First-principles data

r²SCAN run on W3V on amorphous Al2O3 (remark: a learned potential made the glass) finished: vacuum work function of the separated metal slab = 4.117 eV, work of separation with slabs frozen at the interface geometry = 2.559 J m-2
r2SCAN+rVV10 run on monolayer Bi2Te3 on Au(100) finished: unrelaxed interfacial cleavage energy = 0.862 J m-2, interlayer spacing at the contact = 2.537 Å, contact work function = 5.181 eV, shift of the vacuum level caused by the 2D overlayer = -0.686 eV
r²SCAN run on LaGa2 contact on Ge (001) finished: specific interface energy γi = 0.18 J m-2
r²SCAN run on AuIn2 contact on β-Ga2O3 (001) finished: specific interface energy γi = 1.37 J m-2